First-principles data

formula, space group, system, theory, volume [A^3/atom]
K2Bi2Ta2WO12, R-3, -, r2SCAN meta-GGA, 13
VCoB, Pnma, -, GGA-PBEsol, 9
ordered Cs0.5Rb0.5Br2.5Cl0.5, Pmc2_1, non-spin-polarized, r2SCAN+rVV10, 35
Mg2ScTaO6, R-3, -, r2SCAN+rVV10, 11